DFT results

Q: What does LAK on r2SCAN geometries give for an In atom (bonded to 5 O; 3.12 Å from the defect) at interstitial H (charge +1; as a hydroxyl; nearest metals Zn at 2.4 Å, Zn at 2.5 Å, Zn at 2.5 Å, In at 2.8 Å and Zn at 2.9 Å) in amorphous In-Zn oxide (In:Zn = 2:1) (remark: such values missed their lab check, which had only other elements; a learned potential made the glass)?
A: The ¹¹⁵In quadrupolar coupling constant C_Q is 190 MHz.

Task: estimate the HSE06 on r2SCAN geometries result for an In atom (bonded to 5 O; to 6 O without the defect; 2.31 Å from the defect) at an O vacancy holding one H (charge -1; as H on metal; the missing O was bonded to 2 In and 1 Ga; nearest metals Zn at 1.6 Å, Ga at 1.7 Å, In at 2.3 Å, In at 2.5 Å and In at 3.7 Å) in amorphous InGaZnO_x (In/Ga/Zn molar ratio 1/2/1) (remark: such values missed their lab check, which had only other elements; a learned potential made the glass; metals trap two of the electrons, and in HSE06 such forms are almost never as stable as charge +1; the sign means little, as η is near 1).
Answer: ¹¹⁵In quadrupolar coupling constant C_Q 62 MHz

Q: What does HSE06 on r2SCAN geometries give for an In atom (bonded to 5 O at 2.09 to 2.22 Å) in amorphous In2O3 (defect-free, quenched sample 5) (remark: such values missed their lab check, which had only other elements; a learned potential made the glass)?
A: The ¹¹⁵In quadrupolar coupling constant C_Q is -165 MHz.

Q: What does HSE06 on r2SCAN geometries give for an In atom (bonded to 4 O; 3.68 Å from the defect) at an O vacancy (charge +2; the missing O was bonded to 3 In and 1 Zn; nearest metals Zn at 1.8 Å, In at 2.5 Å, In at 2.7 Å, In at 2.7 Å and Zn at 3.0 Å) in amorphous In-Zn oxide (In:Zn = 1:1) (remark: such values missed their lab check, which had only other elements; a learned potential made the glass; includes a lasting rearrangement of the glass)?
A: The ¹¹⁵In quadrupolar coupling constant C_Q is 322 MHz.

Q: What does r2SCAN meta-GGA give for an In atom (bonded to 6 O at 2.09 to 2.32 Å) in amorphous indium gallium oxide with an atomic In:Ga ratio of 1:2 (sample 7, generated by quenching, no defect introduced) (remark: such values missed their lab check, which had only other elements; a learned potential made the glass)?
A: The ¹¹⁵In quadrupolar coupling constant C_Q is 258 MHz and the quadrupolar asymmetry is 0.47.

Task: estimate the HSE06 on r2SCAN geometries result for an In atom (bonded to 4 O; to 5 O without the defect; 3.27 Å from the defect) at an O vacancy holding one H (charge +1; as H on metal; the missing O was bonded to 3 In; nearest metals In at 2.1 Å, In at 2.3 Å, In at 2.5 Å, Zn at 3.4 Å and In at 3.5 Å) in amorphous InGaZnO_x (In/Ga/Zn molar ratio 5/1/6) (remark: such values missed their lab check, which had only other elements; a learned potential made the glass).
Answer: ¹¹⁵In quadrupolar coupling constant C_Q -406 MHz

Q: What does r2SCAN meta-GGA give for an In atom (bonded to 6 O; to 5 O without the defect; 2.40 Å from the defect) at interstitial H (charge -1; as a hydroxyl; nearest metals Ga at 2.4 Å, In at 2.4 Å, In at 2.5 Å, In at 2.7 Å and In at 3.5 Å) in amorphous indium gallium oxide with an atomic In:Ga ratio of 3:1 (remark: such values missed their lab check, which had only other elements; a learned potential made the glass; metals trap two of the electrons, and in HSE06 such forms are almost never as stable as charge +1; includes a lasting rearrangement of the glass)?
A: The ¹¹⁵In quadrupolar coupling constant C_Q is 244 MHz and the quadrupolar asymmetry is 0.42.

Task: estimate the r2SCAN meta-GGA result for an In atom (bonded to 5 O at 2.00 to 2.39 Å) in amorphous In-Ga-Zn oxide (In:Ga:Zn = 1:4:1) (defect-free, quenched sample 3) (remark: such values missed their lab check, which had only other elements; a learned potential made the glass).
Answer: ¹¹⁵In quadrupolar coupling constant C_Q -286 MHz and quadrupolar asymmetry 0.39

Q: What does r2SCAN meta-GGA give for an In atom (bonded to 6 O; 3.77 Å from the defect) at an O vacancy (charge 0; the missing O was bonded to 3 In; nearest metals In at 1.8 Å, In at 1.9 Å, In at 2.4 Å, Zn at 3.0 Å and In at 3.8 Å) in amorphous indium zinc oxide with an atomic In:Zn ratio of 5:1 (remark: such values missed their lab check, which had only other elements; a learned potential made the glass; the sign means little, as η is near 1)?
A: The ¹¹⁵In quadrupolar coupling constant C_Q is 121 MHz and the quadrupolar asymmetry is 0.92.

Task: estimate the LAK on r2SCAN geometries result for an In atom (bonded to 6 O; to 5 O without the defect; 2.65 Å from the defect) at interstitial H (charge -1; as a hydroxyl; nearest metals In at 2.7 Å, Zn at 2.7 Å, Zn at 2.7 Å, Ga at 2.9 Å and Zn at 3.0 Å) in amorphous InGaZnO_x (In/Ga/Zn molar ratio 2/1/2) (remark: such values missed their lab check, which had only other elements; a learned potential made the glass; metals trap two of the electrons, and in HSE06 such forms are almost never as stable as charge +1; includes a lasting rearrangement of the glass).
Answer: ¹¹⁵In quadrupolar coupling constant C_Q -198 MHz

Task: estimate the HSE06 on r2SCAN geometries result for an In atom (bonded to 6 O at 2.09 to 2.35 Å) in amorphous InGaZnO_x (In/Ga/Zn molar ratio 10/1/1) (sample 7, generated by quenching, no defect introduced) (remark: such values missed their lab check, which had only other elements; a learned potential made the glass).
Answer: ¹¹⁵In quadrupolar coupling constant C_Q 245 MHz

Task: estimate the HSE06 on r2SCAN geometries result for an In atom (bonded to 5 O; 3.89 Å from the defect) at an O vacancy holding one H (charge -1; as H on metal; the missing O was bonded to 1 Ga and 2 Zn; nearest metals Ga at 1.6 Å, Zn at 1.7 Å, Zn at 2.3 Å, Zn at 3.1 Å and Zn at 3.2 Å) in amorphous InGaZnO_x (In/Ga/Zn molar ratio 1/1/4) (remark: such values missed their lab check, which had only other elements; a learned potential made the glass; metals trap two of the electrons, and in HSE06 such forms are almost never as stable as charge +1).
Answer: ¹¹⁵In quadrupolar coupling constant C_Q 219 MHz

Q: What does r2SCAN meta-GGA give for an In atom (bonded to 6 O; 2.67 Å from the defect) at interstitial H (charge -1; as a hydroxyl; nearest metals In at 2.5 Å, In at 2.7 Å, In at 2.8 Å, In at 3.2 Å and In at 3.3 Å) in amorphous In-Ga-Zn oxide (In:Ga:Zn = 4:1:1) (remark: such values missed their lab check, which had only other elements; a learned potential made the glass; metals trap two of the electrons, and in HSE06 such forms are almost never as stable as charge +1; includes a lasting rearrangement of the glass)?
A: The ¹¹⁵In quadrupolar coupling constant C_Q is 101 MHz and the quadrupolar asymmetry is 0.73.

Q: What does HSE06 on r2SCAN geometries give for an In atom (bonded to 5 O and 1 H; to 6 O without the defect; 1.93 Å from the defect) at an O vacancy holding two H (charge 0; as two H on metals; the missing O was bonded to 2 In and 2 Zn; nearest metals In at 2.2 Å, In at 2.2 Å, Zn at 2.4 Å, Zn at 3.1 Å and Zn at 3.1 Å) in amorphous InGaZnO_x (In/Ga/Zn molar ratio 2/1/3) (remark: such values missed their lab check, which had only other elements; a learned potential made the glass)?
A: The ¹¹⁵In quadrupolar coupling constant C_Q is -130 MHz.

Q: What does LAK on r2SCAN geometries give for an In atom (bonded to 7 O; to 6 O without the defect; 3.92 Å from the defect) at an O vacancy holding two H (charge +2; as one H on metal and a hydroxyl; the missing O was bonded to 1 In and 2 Ga; nearest metals Ga at 1.9 Å, Ga at 2.2 Å, In at 2.8 Å, In at 3.4 Å and In at 3.5 Å) in amorphous InGaZnO_x (In/Ga/Zn molar ratio 3/1/1) (remark: such values missed their lab check, which had only other elements; a learned potential made the glass)?
A: The ¹¹⁵In quadrupolar coupling constant C_Q is -236 MHz.

Task: estimate the HSE06 on r2SCAN geometries result for an In atom (bonded to 6 O at 2.08 to 2.30 Å) in amorphous indium gallium oxide with an atomic In:Ga ratio of 1:1 (sample 6, generated by quenching, no defect introduced) (remark: such values missed their lab check, which had only other elements; a learned potential made the glass).
Answer: ¹¹⁵In quadrupolar coupling constant C_Q 275 MHz

Q: What does HSE06 on r2SCAN geometries give for an In atom (bonded to 6 O at 2.12 to 2.36 Å) in amorphous indium gallium oxide with an atomic In:Ga ratio of 2:1 (sample 4, generated by quenching, no defect introduced) (remark: such values missed their lab check, which had only other elements; a learned potential made the glass)?
A: The ¹¹⁵In quadrupolar coupling constant C_Q is -173 MHz.

Q: What does HSE06 on r2SCAN geometries give for an In atom (bonded to 6 O; 2.54 Å from the defect) at interstitial H (charge +1; as a hydroxyl; nearest metals Ga at 2.3 Å, Ga at 2.5 Å, In at 2.5 Å, Ga at 2.6 Å and Ga at 3.0 Å) in amorphous indium gallium oxide with an atomic In:Ga ratio of 1:5 (remark: such values missed their lab check, which had only other elements; a learned potential made the glass)?
A: The ¹¹⁵In quadrupolar coupling constant C_Q is 76 MHz.

Q: What does LAK on r2SCAN geometries give for an In atom (neighbours O at 2.00, 2.06, 2.07 and 2.14 Å; nearest metal Zn at 3.34 Å; 2.29 Å from the defect) at an O vacancy (charge +2; the missing O was bonded to 1 In, 1 Ga and 1 Zn; nearest metals Zn at 1.8 Å, In at 2.3 Å, Ga at 2.5 Å, Ga at 3.5 Å and In at 4.0 Å) in underdense amorphous InGaZnO4 of density 5.24 g/cm³ (remark: such values missed their lab check, which had only other elements; a learned potential made the glass; includes a lasting rearrangement of the glass; the sign means little, as η is near 1)?
A: The ¹¹⁵In quadrupolar coupling constant C_Q is -259 MHz and the quadrupolar asymmetry is 0.95.

Task: estimate the HSE06 on r2SCAN geometries result for an In atom (bonded to 5 O and 1 H; to 7 O without the defect; 1.92 Å from the defect) at an O vacancy holding one H (charge +1; as H on metal; the missing O was bonded to 2 In and 2 Ga; nearest metals In at 2.1 Å, Ga at 2.2 Å, Ga at 2.4 Å, In at 2.5 Å and Zn at 2.9 Å) in amorphous InGaZnO_x (In/Ga/Zn molar ratio 2/3/1) (remark: such values missed their lab check, which had only other elements; a learned potential made the glass).
Answer: ¹¹⁵In quadrupolar coupling constant C_Q -157 MHz

Q: What does HSE06 on r2SCAN geometries give for an In atom (bonded to 6 O at 2.04 to 2.39 Å) in amorphous InGaZnO_x (In/Ga/Zn molar ratio 3/2/1) (sample 5, generated by quenching, no defect introduced) (remark: such values missed their lab check, which had only other elements; a learned potential made the glass)?
A: The ¹¹⁵In quadrupolar coupling constant C_Q is -285 MHz.

Q: What does r2SCAN meta-GGA give for an In atom (neighbours O at 2.02, 2.06, 2.11, 2.25 and 2.27 Å; nearest metal Zn at 3.14 Å; 2.31 Å from the defect) at an O vacancy (charge +2; the missing O was bonded to 2 In and 2 Zn; nearest metals Zn at 1.7 Å, In at 2.2 Å, In at 2.3 Å, Zn at 2.9 Å and Zn at 3.2 Å) in amorphous In-Zn oxide (In:Zn = 1:2) (remark: such values missed their lab check, which had only other elements; a learned potential made the glass)?
A: The ¹¹⁵In quadrupolar coupling constant C_Q is 184 MHz and the quadrupolar asymmetry is 0.31.

Task: estimate the HSE06 on r2SCAN geometries result for an In atom (bonded to 5 O at 2.11 to 2.20 Å) in amorphous indium zinc oxide with an atomic In:Zn ratio of 1:3 (sample 6, generated by quenching, no defect introduced) (remark: such values missed their lab check, which had only other elements; a learned potential made the glass).
Answer: ¹¹⁵In quadrupolar coupling constant C_Q 179 MHz

Task: estimate the HSE06 on r2SCAN geometries result for an In atom (bonded to 7 O; 2.46 Å from the defect) at an O vacancy holding two H (charge +2; as one H on metal and a hydroxyl; the missing O was bonded to 1 In and 2 Zn; nearest metals Zn at 1.9 Å, Zn at 2.0 Å, In at 2.1 Å, In at 3.3 Å and Ga at 3.4 Å) in amorphous InGaZnO_x (In/Ga/Zn molar ratio 3/1/2) (remark: such values missed their lab check, which had only other elements; a learned potential made the glass).
Answer: ¹¹⁵In quadrupolar coupling constant C_Q -101 MHz